ordered Hf0.5Zr0.5O2 [P-1], Cr interstitial defect, an ordered alloy
functional: r2SCAN with HSE06 band edges
remark: a lower state may be missing; an unsure finite-size correction
E_ZPL (electron capture, initial charge +3): 3.04 eV
relaxation energy for electron capture in charge state +3: 1.41 eV
avg. phonon energy (e⁻ capture at q = +3): 52 meV
lower bound on the Huang–Rhys factor S for electron capture in charge state +3: 26.9
classical nonradiative multiphonon (NMP) barrier for electron capture in charge state +3: 0.47 eV
free-to-bound emission linewidth at 300 K (electron capture in charge state +3): 0.73 eV

zincblende Ge0.5Si0.5, Ag on the Ge site, ordered model, charge -1
functional: r2SCAN
remark: rough, as its electronic state depends on the k-points; sensitive to a small gap between the defect's levels
on-site IFC of Ag (softest axis): 6.2 eV/Å²
on-site force constant of Ag along the intermediate principal axis: 10.2 eV/Å²
maximum principal value of the onsite force-constant tensor Φii of the silver atom: 10.4 eV/Å²

an extra H atom in amorphous W64B20N16, in one cell, at the highest saddle of the easiest endless path, with nearby atoms W 1.74, W 1.79, W 1.86 Å away
functional: r2SCAN
remark: a learned potential made the glass
imaginary wavenumber of H with the host held fixed, lowest of its three modes: 596 cm^-1
second-highest of the three vibrational frequencies of H in the frozen host: 1398 cm^-1
highest of the three local vibrational mode (LVM) frequencies of H in the frozen host: 2134 cm^-1

Σ99 (771)[1-10] symmetric tilt grain boundary in fcc Cu, pulled along its normal at 0 K with the lateral lattice held, 66-site bicrystal 2.5 Å across at its narrowest with boundaries 12 Å apart, 450 eV cutoff, strain counted from the clean bicrystal's length
functional: r2SCAN
remark: a lower structure of the boundary exists
interatomic distance of the Cu-Cu pair the load elongates most, at 0% strain: 2.45 Å
maximum void radius (center to nearest nucleus) at 0% strain: 2.0 Å

otherwise H-covered Ge(110), reaction I* + H* → HI(g) (recombinative desorption) at two bonded surface atoms (Ge-I and Sn-H), 1.36 nm² cell
functional: transition-state theory on RPBE//r2SCAN+rVV10
remark: r2SCAN+rVV10 missed its lab check on barriers
log10 k (k in s⁻¹) at 300 °C: 2.0
log10 k (k in s⁻¹) at 400 °C: 3.7
log10 k (k in s⁻¹) at 500 °C: 4.9

Ni(CH2CHCH2)Cp adsorbed on Ni/Si-terminated NiSi(111) precovered with 1.7 CH2CHCH2 per nm², 1.16 nm² cell
functional: r2SCAN+rVV10//rev-vdW-DF2
remark: the same calculation in rev-vdW-DF2 missed its lab check on clean surfaces
formation energy from gas-phase (allyl)(cyclopentadienyl)nickel: -2.03 eV

clean Ge(100)-p(2×2) with buckled dimers, surface Ge atom (bonded to 3 Ge, and to N of the adsorbate; 0.7 Å below the adsorbate-free surface's top heavy atom) beside intact adsorbed N2H4, coverage 0.78 per nm²
functional: r2SCAN+rVV10
shortest Ge–Ge bond: 2.46 Å
longest Ge–Ge bond length: 2.56 Å
substrate–adsorbate bond distance d(Ge–N): 2.09 Å

N(CH3)2 on Al-terminated D0₂₃-ZrAl3(110)
functional: rev-vdW-DF2
net charge of the adsorbed species by Bader analysis: -0.92 e
adsorption-induced work function change at a coverage of one adsorbate per 1.47 nm²: -0.36 eV
highest unscaled harmonic adsorbate frequency ω_max: 3002 cm^-1

aqueous cleavage of the Si-Sb bond of SiF3-SbH2 (a cluster model of antimony-doped silicon) by HF, 3 further explicit waters, etchant at 1 mol/L, associative path
functional: ωB97M-V/C-PCM//B3LYP-D4
remark: this method missed its lab check
free energy of the pre-reaction complex with respect to the isolated reactants at 25 °C: 40.2 kJ/mol
free energy of TS1 (Si–F formation with H transfer) relative to the isolated reactants at 25 °C: 40.5 kJ/mol
free energy of intermediate 1 (adduct) at 25 °C with respect to the separated reactants: 20.2 kJ/mol
free energy of the second transition state (formation of the Si–O bond) relative to the isolated reactants at 25 °C: 64.4 kJ/mol
ΔG(separated reactants → adduct Int2) at 25 °C: 54.3 kJ/mol
Gibbs free energy at 25 °C of the 3rd activated complex (Si-Sb bond scission plus 2 hydrogen transfers) minus that of the isolated reactants: 67.9 kJ/mol

am-In2O3, O atom (bonded to 3 In at 2.14 to 2.17 Å), defect-free, quenched sample 5
functional: LAK on r2SCAN geometries
remark: such values missed their lab check; a learned potential made the glass; the sign means little, as η is near 1
C_Q(¹⁷O): -4.39 MHz

β-ZrF4(100) surface, ligand transfer F* + SiCl3(CH3) → Cl* + SiFCl2(CH3), which hands Cl to a top Zr atom (originally bonded to 6 F), 1.54 nm² cell
functional: r2SCAN+rVV10
remark: this method missed its lab check on barriers
activation energy from the adsorbed state: 0.87 eV
TS energy relative to separated reactants: 0.16 eV
reverse activation energy from the adsorbed products: 0.96 eV
Ea,overall (largest rise from any state to a later one, incl. desorption): 0.87 eV

bare Pt(111) surface, N atom (bonded to 2 C and Si, and to Pt of the surface) of intact adsorbed SiMe3(NMe2), coverage 0.94 per nm²
functional: r2SCAN+rVV10
bond length d(N-C): 1.49 Å
bond length d(N-Si): 1.85 Å
bond length between adsorbate N and surface Pt: 2.24 Å
height z (z = 0 at the top heavy atom of the adsorbate-free surface): 2.5 Å

Mo3Si [Pm-3n], Al migration by the interstitial mechanism
functional: r2SCAN
remark: not checked against measurements
energy cost of the true interstitial over the most stable form, where it replaces a host atom on its site: 0.05 eV

quartz (silicon(IV) oxide) [P3_221], F on the O site complexed with Sn on the Si site, net spin 1 μB at charge 0 and 0 μB at charge -1, in a metastable form at charge -1
functional: DD-r2SCAN
remark: it has rearranged away from the named sites
transition level ε(0/-1) measured from the VBM: 6.38 eV
transition level ε(0/-1) measured down from the CBM: 4.20 eV

amorphous In-Ga-Zn oxide (In:Ga:Zn = 2:1:3), Zn atom (bonded to 4 O at 1.94 to 2.09 Å), defect-free, quenched sample 6
functional: LAK on r2SCAN geometries
remark: such values missed their lab check; a learned potential made the glass
⁶⁷Zn quadrupolar coupling constant C_Q: -12.7 MHz

CH2N* → HCN* + H* on Ru/Si-terminated CsCl-type RuSi(110) with 14.4 Si/nm² preadsorbed, 0.97 nm² cell
functional: RPBE//rev-vdW-DF2
remark: the surface itself rearranges
reverse activation barrier from the separately adsorbed products: 1.18 eV